First-principles data

With r²SCAN, we obtain for Mg2SnGeN4 (Pmn21, orthorhombic) (absolute temperature 600 K) a lattice thermal conductivity (κl) along [100] of 26 W m⁻¹ K⁻¹, a LTC along the b-axis of 18 W m⁻¹ K⁻¹ and a κL,c of 24 W m⁻¹ K⁻¹. With r2SCAN+rVV10, we obtain for Ba3YScS6 (barium yttrium scandium sulfide) (R-3c, rhombohedral) (absolute temperature 300 K) a phonon thermal conductivity of 2.3 W m⁻¹ K⁻¹, a lattice thermal conductivity κl in the absence of isotopic disorder of 2.3 W m⁻¹ K⁻¹, a lattice thermal conductivity at a grain size of 100 nm of 1.6 W m⁻¹ K⁻¹, a phonon thermal diffusivity Dph of 1.6 mm²/s, a volumetric heat capacity at constant volume of 1.47 MJ/(m³ K) and a heat-capacity-weighted anharmonic phonon linewidth as a percentage of frequency of 2.1. Calculations on Ba5CaTe6 (barium calcium telluride) (C2/m, monoclinic) (absolute temperature 600 K) with r2SCAN+rVV10 yield a phonon thermal conductivity of 1.7 W m⁻¹ K⁻¹, a lattice thermal conductivity κl in the absence of isotopic disorder of 1.7 W m⁻¹ K⁻¹, a lattice thermal conductivity at a grain size of 100 nm of 1.4 W m⁻¹ K⁻¹, a phonon thermal diffusivity Dph of 1.7 mm²/s, a volumetric heat capacity at constant volume of 1.00 MJ/(m³ K) and a heat-capacity-weighted anharmonic phonon linewidth as a percentage of frequency of 3.8. With r2SCAN+U, we obtain for CaLaCrTiO6 (Pc, monoclinic) (absolute temperature 600 K) a lattice thermal conductivity (κl) along [100] of 2.9 W m⁻¹ K⁻¹, a LTC along the b-axis of 2.8 W m⁻¹ K⁻¹ and a κL,c of 2.8 W m⁻¹ K⁻¹. Calculations on ZrOTe (P4/nmm) (at 300 K) with r2SCAN+rVV10 yield a phonon thermal conductivity of 9.7 W m⁻¹ K⁻¹, a lattice thermal conductivity κl in the absence of isotopic disorder of 9.9 W m⁻¹ K⁻¹, a lattice thermal conductivity at a grain size of 100 nm of 5.7 W m⁻¹ K⁻¹, a phonon thermal diffusivity Dph of 5.4 mm²/s, a volumetric heat capacity at constant volume of 1.80 MJ/(m³ K) and a heat-capacity-weighted anharmonic phonon linewidth as a percentage of frequency of 1.7. With r²SCAN, we obtain for ZnCrO4 (Cmcm) (at 300 K) a lattice thermal conductivity (κl) along [100] of 6.0 W m⁻¹ K⁻¹, a LTC along the b-axis of 3.9 W m⁻¹ K⁻¹ and a κL,c of 3.7 W m⁻¹ K⁻¹. With r²SCAN, we obtain for antifluorite Be2C (absolute temperature 300 K) a phonon thermal conductivity of 110 W m⁻¹ K⁻¹, a lattice thermal conductivity κl in the absence of isotopic disorder of 110 W m⁻¹ K⁻¹, a lattice thermal conductivity at a grain size of 100 nm of 64 W m⁻¹ K⁻¹, a phonon thermal diffusivity Dph of 35 mm²/s, a volumetric heat capacity at constant volume of 3.13 MJ/(m³ K) and a heat-capacity-weighted anharmonic phonon linewidth as a percentage of frequency of 0.46. Experiment gives Be2C (Fm-3m) a thermal conductivity of 21 W/(m K) (cubic, 293 K). Calculations on Y6RhO12 (R-3) (at 300 K) with r²SCAN yield a lattice thermal conductivity (κl) along [100] of 3.8 W m⁻¹ K⁻¹, a LTC along the b-axis of 3.8 W m⁻¹ K⁻¹ and a κL,c of 5.0 W m⁻¹ K⁻¹.